Calculated properties

With HISS, we obtain for the (010) surface of GaAlS2Se in Cm (9.3 Å film) (remark: doubtful: the cells may differ in a second way, such as a distortion that only some of them made, so their differences needn't come from the stated change) an ionization potential of 7.22 eV.
Calculations on the (010) surface plane of Cs$_{2}$AgNbS$_{4}$ in Fddd, No. 70 (7.0 Å thick layer) with r2SCAN yield an ionization potential of 4.76 eV.
Calculations on the (110) surface plane of cotunnite (PbCl$_{2}$) in Pnma, No. 62 (7.2 Å thick layer) with HSEsol yield an ionization potential of 7.20 eV.
With r2SCAN, we obtain for a neutral Te-on-Se antisite defect (TeSe) (site 4 of 8) in a sheet of ordered MoSe$_{1.6}$Te$_{0.4}$ (supercell of 30 atoms) (remark: doubtful) an ionization potential of 5.30 eV.
With HSE06, we obtain for the (010) surface plane of Cs$_{2}$SiH$_{2}$F$_{4}$ in C2/m, No. 12 (8.8 Å thick layer) an ionization potential of 6.64 eV.
Calculations on the (100) surface plane of Cu$_{2}$GeSSe$_{2}$ in Cmc2$_{1}$, No. 36 (5.8 Å thick layer) with r2SCAN+rVV10 yield an ionization potential of 5.25 eV.
Calculations on the (11-20) surface of Mg3N2 in R-3c (10.8 Å film) with r2SCAN+D3(BJ) yield an ionization potential of 2.92 eV.
Calculations on the (010) surface plane of SrScAgTe$_{3}$ in P2$_{1}$/m, No. 11 (8.5 Å thick layer) with r2SCAN yield an ionization potential of 5.16 eV.
Calculations on the (11-20) surface plane of ordered Mg$_{0.5}$Cd$_{0.25}$Zn$_{0.25}$O in P3m1, No. 156 (6.7 Å thick layer) with r2SCAN yield an ionization potential of 5.78 eV.
Calculations on the (100) surface plane of Rb$_{2}$TiCl$_{4}$Br$_{2}$ in I4/mmm, No. 139 (10.7 Å thick layer) with r2SCAN yield an ionization potential of 7.01 eV.
With HSE06, we obtain for the (110) surface plane of ordered Hg$_{0.5}$Zn$_{0.5}$Se$_{0.5}$Te$_{0.5}$ in Pmn2$_{1}$, No. 31 (7.7 Å thick layer) (remark: doubtful: this k-mesh is coarse for a metal) an ionization potential of 5.88 eV.
Calculations on the (010) surface plane of RhAsS in Pca2$_{1}$, No. 29 (5.8 Å thick layer) with HISS yield an ionization potential of 5.63 eV.
Calculations on the (100) surface plane of Ga$_{4}$NPAs$_{2}$ in I-42m, No. 121 (5.3 Å thick layer) with PBEsol yield an ionization potential of 4.91 eV.
Calculations on the (11-20) surface of In5N3P2 in R3m (3.7 Å film) with LDA yield an ionization potential of 5.60 eV.
Calculations on a 2D form of HfP$_{2}$O$_{6}$F$_{2}$ in P-3m1, No. 164 (2-layer-thick film) with r2SCAN+D3(BJ) yield an ionization potential of 8.32 eV.
Calculations on the (110) surface plane of SrZrO$_{3}$ in C2/c, No. 15 (11.1 Å thick layer) with r2SCAN yield an ionization potential of 4.88 eV.
Calculations on the (11-20) surface of beta-SrCN2 in R-3m (7.9 Å film) with N12-SX yield an ionization potential of 4.71 eV.
With mBEEF, we obtain for the (010) surface plane of Ga$_{2}$AlNAs$_{2}$ in Cm, No. 8 (3.7 Å thick layer) an ionization potential of 5.95 eV.
Calculations on the (001) surface of BaCu2S2 in Pnma (15.3 Å film) with r2SCAN yield an ionization potential of 3.06 eV.
Calculations on a sheet of HfZr3S8 in P2/m (2 layers) with HSE03 yield an ionization potential of 6.96 eV.
With WC, we obtain for the (100) surface of MgCd2Hg2Se5 in I-4m2 (8.6 Å film) an ionization potential of 5.70 eV.
With HSE06, we obtain for the (010) surface plane of Lu$_{2}$S$_{2}$Te in Immm, No. 71 (10.4 Å thick layer) an ionization potential of 6.09 eV.
With r2SCAN, we obtain for the (001) surface plane of IrPTe in P2$_{1}$/c, No. 14 (12.1 Å thick layer) an ionization potential of 4.88 eV.
Calculations on a sheet of TiGeTe6 in C2/m (2 layers) with rVV10 yield an ionization potential of 4.95 eV.
With HSE06+D3, we obtain for a sheet of Nb2Mo2O11 in R-3m (2 layers) an ionization potential of 9.84 eV.
With LDA, we obtain for the (010) surface plane of ordered Mg$_{0.5}$Cd$_{0.25}$Hg$_{0.25}$Se in Cm, No. 8 (8.6 Å thick layer) an ionization potential of 6.12 eV.
Calculations on a two-dimensional (2D) nanosheet of CaMnCl4 in No. 10 (2-layer) with r2SCAN+rVV10 yield an ionization potential of 7.00 eV.
With r2SCAN, we obtain for the (100) surface plane of ST12 Ge (14.8 Å film with H-terminated surfaces) an ionization potential of 5.04 eV.
Calculations on the (11-20) surface plane of K$_{2}$PbSnAs$_{2}$ in P3m1, No. 156 (4.2 Å thick layer) with r2SCAN yield an ionization potential of 3.53 eV.
Calculations on the (110) surface plane of CaCuBi in F-43m, No. 216 (4.7 Å thick layer) with SOGGA yield an ionization potential of 2.91 eV.
With HISS+SOC, we obtain for the (110) surface plane of BaSiF$_{6}$ in Fm-3m, No. 225 (12.1 Å thick layer) an ionization potential of 10.00 eV.
With PBEsol, we obtain for the (100) surface plane of ordered Ga$_{0.6}$Al$_{0.4}$As in I-4m2, No. 119 (4.0 Å thick layer) an ionization potential of 5.41 eV.